Calculated properties

crystal; symmetry; system; theory; remark; result
polar orthorhombic HfO2; Pca21; F dopant on an O site complexed with a La dopant on a Hf site (FO–LaHf), charge +1, spin 1/2, on the O site with 3 Hf at a mean 2.10 Å, about C1 symmetry, nucleus: La with 7 O at 2.29 to 2.97 Å and 1 F at 2.46 Å, part of the defect, 2.31 Å from the atom with the most spin; DD-PBE0 on HSE06 geometries; "a lower, rearranged state exists; the electron may be partly the host's own"; local spin population from Voronoi analysis 0.033 electrons
N_O point defect close to the interface of amorphous Al2O3 on amorphous InGaZnO4; -; 2.6 Å into the amorphous Al2O3 from interface 2, at a site bonded to 2 Al, Fermi level at the VBM of amorphous InGaZnO4, against N2 molecules and O2 molecules; HISS; "one site in one model; not checked against measurements"; "formation energy for a defect charge of 0 5.32 eV; formation energy for a defect charge of -1 8.69 eV"